orthorhombic BeZnO2 [#33] | evGW0 | theoretical band gap: 6.0 eV
monoclinic ZnBiO2Cl [#11] | DD-RSH-CAM with spin-orbit coupling | theoretical band gap: 5.3 eV
cubic CrKRb2Cl6 [#225] | HSE06 | theoretical band gap: 4.2 eV
orthorhombic NbIBr3 [#71] | TASK | theoretical band gap: 1.3 eV